Calculated properties

Within PET-MAD-S 1.6 (machine-learned potential), K2 Mg1 P2 Sr1 in P-4m2, No. 115 is found to have a VRH shear modulus G of 14.27 GPa, an E_Hill of 36.48 GPa, a second-order elastic constant C11 of 53.21 GPa, a second-order elastic constant C12 of 14.84 GPa, a second-order elastic constant C13 of 17.24 GPa and a second-order elastic constant C33 of 42.69 GPa. Within r2SCAN+D3(BJ), Bi3 S4 Sb1 Te2 in Pm, No. 6 is found to have a VRH shear modulus G of 18.87 GPa, an E_Hill of 47.31 GPa, a maximum zone-centre phonon frequency ω_max of the modelled cell of 253.1 cm^-1 and a Poisson's ratio (Voigt–Reuss–Hill average) of 0.254.